Calculated properties

Formula & System & Functional & Remark & E$_{ads}$ (vs. ½ [AlMe2Cl]2) [eV] \\
\hline
AlMe2Cl adsorbed on GaN(0001), with OH on three in four of the top Ga atoms and H2O on the rest & coverage 0.95 per nm², intact & HSE06-D3//r2SCAN+rVV10 & not checked against measurements; the slab has an unscreened polarization field; the surface is metastable, as it has a lower form & -1.09 \\